First-principles data

[LDA] Ba3ZrSn2O9 [P-3m1] (remark: doubtful: it includes the strain energy of another functional's geometry): ΔH_mix relative to BaSnO3 (Pm-3m) and BaZrO3 (Pm-3m) = -22.80 meV per atom